We ran r²SCAN+rVV10 on HfO2 (100) (Pca21) with an orthorhombic Cd2GeAs4 (001) overlayer and found that its work of separation is 0.64 J/m², its shortest distance across is 2.45 Å and its interface dipole is -0.50 eV.